formula & space group & functional & result \\
\hline
Nd$_{2}$NiHfAs$_{2}$F$_{4}$ & P3m1, no. 156 & DFT-HSE06 & Young's modulus calculated with HSE06 138 GPa; shear modulus (HSE06) 53 GPa; bulk modulus K at the HSE06 level 116 GPa; acoustic impedance Z 38.2 MRayl \\
NiSi(BO$_{3}$)$_{2}$ & R-3, no. 148 & DFT-HSE06 & Young's modulus calculated with HSE06 308 GPa; shear modulus of elasticity 123.7 GPa; bulk modulus K at the HSE06 level 203 GPa \\
La$_{3}$AcAl$_{4}$O$_{12}$ & I4/mmm, no. 139 & DFT-HSE06 & Young's modulus calculated with HSE06 342 GPa; shear modulus (HSE06) 140 GPa; volumetric elastic modulus 207 GPa \\
Co4MnO8 & P21/c & DFT-HSE06 & Young's modulus calculated with HSE06 432 GPa; shear modulus (HSE06) 175 GPa; volumetric elastic modulus 275 GPa \\
MgBe$_{3}$O$_{4}$ & Cmc2$_{1}$, no. 36 & DFT-HSE06 & Young's modulus calculated with HSE06 314 GPa; shear modulus (HSE06) 127 GPa; bulk modulus K at the HSE06 level 201 GPa; ratio of Young's modulus to density 99.7 GPa cm³/g \\
BeMnAl$_{2}$O$_{6}$ & P2$_{1}$/c, no. 14 & DFT-HSE06 & Young's modulus calculated with HSE06 385 GPa; shear modulus (HSE06) 157 GPa; bulk modulus K at the HSE06 level 237 GPa; ratio of Young's modulus to density 91.4 GPa cm³/g \\
ZrTa$_{2}$O$_{6}$ & Pbcn, no. 60 & DFT-HSE06 & Young's modulus calculated with HSE06 262 GPa; shear modulus (HSE06) 101 GPa; volumetric elastic modulus 218 GPa \\
VSi2O6 & C2/c & DFT-HSE06 & Young's modulus calculated with HSE06 187 GPa; shear modulus of elasticity 75.2 GPa; bulk modulus K at the HSE06 level 120 GPa \\
Be2PN3 & Cmc21 & DFT-HSE06 & Young's modulus calculated with HSE06 460 GPa; shear modulus of elasticity 195.9 GPa; volumetric elastic modulus 236 GPa \\
WSiO$_{4}$ & C2/m, no. 12 & DFT-HSE06 & Young's modulus calculated with HSE06 455 GPa; shear modulus (HSE06) 180 GPa; volumetric elastic modulus 320 GPa \\
Mn$_{2}$TiO$_{6}$ & P4$_{2}$/mnm, no. 136 & DFT-HSE06 & Young's modulus calculated with HSE06 342 GPa; shear modulus (HSE06) 134 GPa; bulk modulus K at the HSE06 level 253 GPa; ratio of Young's modulus to density 69.4 GPa cm³/g \\
Lu$_{2}$ScCr$_{6}$N$_{9}$ & R-3, no. 148 & DFT-HSE06 & Young's modulus calculated with HSE06 445 GPa; shear modulus of elasticity 186.4 GPa; bulk modulus K at the HSE06 level 241 GPa \\
Al$_{4}$WO$_{8}$ & P2$_{1}$/c, no. 14 & DFT-HSE06 & Young's modulus calculated with HSE06 389 GPa; shear modulus (HSE06) 157 GPa; volumetric elastic modulus 252 GPa \\
TiTa$_{3}$WB$_{5}$O$_{20}$ & I4$_{1}$md, no. 109 & DFT-HSE06 & Young's modulus calculated with HSE06 437 GPa; shear modulus (HSE06) 174 GPa; volumetric elastic modulus 299 GPa \\
LiBa$_{3}$RuIrO$_{9}$ & P6$_{3}$mc, no. 186 & DFT-HSE06 & Young's modulus calculated with HSE06 97 GPa; shear modulus (HSE06) 37 GPa; volumetric elastic modulus 86 GPa \\
Ti$_{2}$ON$_{2}$ & P1, no. 1 & DFT-HSE06 & Young's modulus calculated with HSE06 307 GPa; shear modulus (HSE06) 120 GPa; bulk modulus K at the HSE06 level 238 GPa; acoustic impedance Z 42.2 MRayl \\
Cs$_{2}$UO$_{4}$ (cesium uranate) & I4/mmm, no. 139 & DFT-HSE06 & Young's modulus calculated with HSE06 54 GPa; shear modulus of elasticity 22 GPa; volumetric elastic modulus 36 GPa; minimum shear modulus 9.3 GPa; minimum thermal conductivity κ$_{min}$ 0.5 W m⁻¹ K⁻¹ \\
Al$_{2}$TeO$_{6}$ & P4$_{2}$/mnm, no. 136 & DFT-HSE06 & Young's modulus calculated with HSE06 366 GPa; shear modulus (HSE06) 148 GPa; bulk modulus K at the HSE06 level 229 GPa; ratio of Young's modulus to density 68.4 GPa cm³/g \\
Al$_{4}$TaV$_{3}$B$_{2}$O$_{16}$ & P2/m, no. 10 & DFT-HSE06 & Young's modulus calculated with HSE06 306 GPa; shear modulus (HSE06) 121 GPa; volumetric elastic modulus 217 GPa \\
Ac4Ni3Pt2Hf5Ge4As2F10 & R3m & DFT-HSE06 & Young's modulus calculated with HSE06 144 GPa; shear modulus (HSE06) 55 GPa; bulk modulus K at the HSE06 level 123 GPa; acoustic impedance Z 43.6 MRayl \\
Al6WO12 & R32 & DFT-HSE06 & Young's modulus calculated with HSE06 415 GPa; shear modulus (HSE06) 168 GPa; volumetric elastic modulus 260 GPa \\
SrNi$_{6}$PtAl$_{6}$O$_{18}$ & R-3, no. 148 & DFT-HSE06 & Young's modulus calculated with HSE06 270 GPa; shear modulus (HSE06) 108 GPa; volumetric elastic modulus 182 GPa \\
NiTh$_{2}$SnF$_{4}$ & R3m, no. 160 & DFT-HSE06 & Young's modulus calculated with HSE06 114 GPa; shear modulus (HSE06) 42 GPa; bulk modulus K at the HSE06 level 119 GPa; acoustic impedance Z 40.5 MRayl \\
CsBa$_{2}$Be$_{2}$(BC$_{4}$O$_{12}$)(CO$_{3}$)$_{2}$ & I-42d, no. 122 & DFT-HSE06 & Young's modulus calculated with HSE06 59 GPa; shear modulus of elasticity 23 GPa; volumetric elastic modulus 47 GPa; minimum shear modulus 10.6 GPa; relative contribution of the least compressible direction to the bulk compressibility 0.30 % \\
MnAl$_{2}$O$_{5}$ & Cc, no. 9 & DFT-HSE06 & Young's modulus calculated with HSE06 347 GPa; shear modulus (HSE06) 139 GPa; bulk modulus K at the HSE06 level 231 GPa; modulus of elasticity in the stiffest direction 401 GPa \\
Ge$_{2}$SiO$_{6}$ & P4$_{2}$/mnm, no. 136 & DFT-HSE06 & Young's modulus calculated with HSE06 427 GPa; shear modulus of elasticity 172.4 GPa; bulk modulus K at the HSE06 level 273 GPa \\
Pb2MnSi2O7Cl & P4bm & DFT-HSE06 & Young's modulus calculated with HSE06 111 GPa; shear modulus of elasticity 44.2 GPa; bulk modulus K at the HSE06 level 77 GPa; Poisson ratio ν of the polycrystalline aggregate 0.259 \\
BaSrAlTaO6 & F-43m & DFT-HSE06 & Young's modulus calculated with HSE06 277 GPa; shear modulus (HSE06) 111 GPa; volumetric elastic modulus 182 GPa \\